First-principles data

1. one Ag atom on free-standing monolayer 1H-MoS<sub>2</sub> with one S vacancy in the top face, under 6% biaxial tensile strain: HSE06+rVV10 on r2SCAN+rVV10 geometries (remark: the same calculation in r2SCAN+rVV10 missed its lab check) E<sub>sheet</sub> + E<sub>free</sub> atom − E<sub>sheet</sub>+atom at the most stable site 2.78 eV, transition-state energy relative to the isolated atom, for passage through the sheet -1.08 eV, energy of the most strongly bound site measured from the adatom state on the pristine sheet -1.20 eV, saddle-point energy for permeation through the sheet, relative to an adatom on the pristine sheet 0.50 eV
2. single Hf atom on unsupported monolayer hexagonal BN with a one-ring, six-atom pore: RPBE on r2SCAN+rVV10 geometries (remark: the same calculation in r2SCAN+rVV10 missed its lab check) E<sub>sheet</sub> + E<sub>free</sub> atom − E<sub>sheet</sub>+atom at the most stable site 7.63 eV, energy of the most strongly bound site measured from the adatom state on the pristine sheet -7.51 eV
3. one Li atom on free-standing monolayer 1H-WS2 with two S vacancies, one in each face and as close as they can be: HSE06+rVV10 on r2SCAN+rVV10 geometries (remark: the same calculation in r2SCAN+rVV10 missed its lab check) E<sub>sheet</sub> + E<sub>free</sub> atom − E<sub>sheet</sub>+atom at the most stable site 2.45 eV, energy of the most strongly bound site measured from the adatom state on the pristine sheet -1.03 eV
4. individual Rh atom on a free-standing 1H-MoSe<sub>2</sub> membrane with a hole of one Mo atom and the six Se atoms bonded to it: rev-vdW-DF2 on r2SCAN+rVV10 geometries (remark: the same calculation in r2SCAN+rVV10 missed its lab check; includes a lasting relaxation of the sheet; the empty opening is metastable) E<sub>sheet</sub> + E<sub>free</sub> atom − E<sub>sheet</sub>+atom at the most stable site 7.20 eV, energy of the most strongly bound site measured from the adatom state on the pristine sheet -4.19 eV
5. single Ni atom on suspended single-layer 1H-MoS<sub>2</sub> with one V_S in the top face: r2SCAN+rVV10 (remark: this method missed its lab check) E<sub>sheet</sub> + E<sub>free</sub> atom − E<sub>sheet</sub>+atom at the most stable site 4.19 eV, transition-state energy relative to the isolated atom, for passage through the sheet -0.20 eV, relative energy of the deepest site (zero: Ni atom in its bulk) 0.66 eV, E<sub>f</sub> of the penetration transition state (μ_Ni = bulk Ni) 4.65 eV, energy of the most strongly bound site measured from the adatom state on the pristine sheet -0.92 eV, saddle-point energy for permeation through the sheet, relative to an adatom on the pristine sheet 3.08 eV
6. one Bi atom on suspended single-layer 1T-PtS<sub>2</sub> with a closest-spaced pair of V_S, one per face: RPBE on r2SCAN+rVV10 geometries (remark: the same calculation in r2SCAN+rVV10 missed its lab check; may not be converged; the empty opening is metastable) E<sub>sheet</sub> + E<sub>free</sub> atom − E<sub>sheet</sub>+atom at the most stable site 2.52 eV, transition-state energy relative to the isolated atom, for passage through the sheet -0.30 eV, energy of the most strongly bound site measured from the adatom state on the pristine sheet -2.45 eV, saddle-point energy for permeation through the sheet, relative to an adatom on the pristine sheet -0.22 eV
7. Ir (Fm-3m, no. 225), Al_Ir-H_i pair, 108-site supercell, pair separation 4.30 Å, 1 common host neighbor, H coordinated by 6 Ir: DFT (r2SCAN) (remark: not checked against measurements) E<sub>b</sub> (positive if bound) 0.028 eV
8. one Hf atom on free-standing graphene with a divacancy whose 4 rim atoms are replaced by N and O in turn: rev-vdW-DF2 on r2SCAN+rVV10 geometries (remark: the same calculation in r2SCAN+rVV10 missed its lab check) E<sub>sheet</sub> + E<sub>free</sub> atom − E<sub>sheet</sub>+atom at the most stable site 7.69 eV, transition-state energy relative to the isolated atom, for passage through the sheet -4.78 eV, energy of the most strongly bound site measured from the adatom state on the pristine sheet -6.07 eV, saddle-point energy for permeation through the sheet, relative to an adatom on the pristine sheet -3.17 eV
9. Al (Fm-3m, no. 225), Si_Al–F_Al pair (with F off-center), 3.27 Å pair in a 108-site cell, parent sites 3.99 Å apart, 2 host atoms common to both first shells, F–Al coordination number 3: PBEsol on rescaled r2SCAN geometries (remark: the same calculation in r2SCAN missed its lab check on indium's pairs in Cu and Ag; takes r2SCAN's k-mesh correction, which is too large for this functional; may include binding to the vacancy beside F) E<sub>b</sub> (positive if bound) -0.004 eV
10. Sn adatom on a free-standing 1T-HfS<sub>2</sub> monolayer containing a single top-layer S vacancy: r2SCAN+rVV10 (remark: this method missed its lab check) E<sub>sheet</sub> + E<sub>free</sub> atom − E<sub>sheet</sub>+atom at the most stable site 2.97 eV, transition-state energy relative to the isolated atom, for passage through the sheet 0.97 eV, relative energy of the deepest site (zero: Sn atom in its bulk) 0.42 eV, E<sub>f</sub> of the penetration transition state (μ_Sn = bulk Sn) 4.36 eV, energy of the most strongly bound site measured from the adatom state on the pristine sheet -1.03 eV, saddle-point energy for permeation through the sheet, relative to an adatom on the pristine sheet 2.92 eV
11. Cd adatom on free-standing graphene with a divacancy: rev-vdW-DF2 on r2SCAN+rVV10 geometries (remark: the same calculation in r2SCAN+rVV10 missed its lab check) E<sub>sheet</sub> + E<sub>free</sub> atom − E<sub>sheet</sub>+atom at the most stable site 0.49 eV, transition-state energy relative to the isolated atom, for passage through the sheet 1.19 eV, energy of the most strongly bound site measured from the adatom state on the pristine sheet -0.35 eV, saddle-point energy for permeation through the sheet, relative to an adatom on the pristine sheet 1.33 eV
12. single Mn atom on bicrystalline freestanding monolayer h-BN, 21.8° tilt boundary, 5-7 ring structure with N-N bonds: rev-vdW-DF2 on r2SCAN+rVV10 geometries (remark: the same calculation in r2SCAN+rVV10 missed its lab check) E<sub>sheet</sub> + E<sub>free</sub> atom − E<sub>sheet</sub>+atom at the most stable site 1.08 eV, transition-state energy relative to the isolated atom, for passage through the sheet 0.76 eV, energy of the most strongly bound site measured from the adatom state on the pristine sheet -0.91 eV, saddle-point energy for permeation through the sheet, relative to an adatom on the pristine sheet 0.92 eV
13. atomic selenium (one atom) on a freestanding monolayer h-BN nanosheet with a single B-site vacancy: RPBE-D3(0) on r2SCAN+rVV10 geometries (remark: barely checked against measurements) E<sub>bind</sub> at the global-minimum site (free-atom reference, bound states positive) 5.43 eV, energy relative to an adatom on the pristine sheet (at its deepest site) -5.03 eV
14. single Li atom on suspended single-layer 1H-NbS<sub>2</sub> with one V_S in the top face: rev-vdW-DF2 (remark: the same calculation in r2SCAN+rVV10 missed its lab check) E<sub>sheet</sub> + E<sub>free</sub> atom − E<sub>sheet</sub>+atom at the most stable site 3.49 eV, transition-state energy relative to the isolated atom, for passage through the sheet -0.20 eV, relative energy of the deepest site (zero: Li atom in its bulk) -1.93 eV, E<sub>f</sub> of the penetration transition state (μ_Li = bulk Li) 1.36 eV, energy of the most strongly bound site measured from the adatom state on the pristine sheet 0.27 eV, saddle-point energy for permeation through the sheet, relative to an adatom on the pristine sheet 3.56 eV
15. In (single atom) / free-standing pristine 1L 1T-TiS<sub>2</sub>: HSE06+rVV10 on r2SCAN+rVV10 geometries (remark: the same calculation in r2SCAN+rVV10 missed its lab check) E<sub>sheet</sub> + E<sub>free</sub> atom − E<sub>sheet</sub>+atom at the most stable site 2.79 eV, transition-state energy relative to the isolated atom, for passage through the sheet 1.34 eV
16. Cu (Fm-3m, no. 225), substitutional Al-S pair (both on Cu sites), 108-site supercell, pair separation 5.13 Å, ideal site separation 5.05 Å, 1 common host neighbor: PBEsol on rescaled r2SCAN geometries (remark: the same calculation in r2SCAN missed its lab check on indium's pairs in Cu and Ag) E<sub>b</sub> (positive if bound) 0.015 eV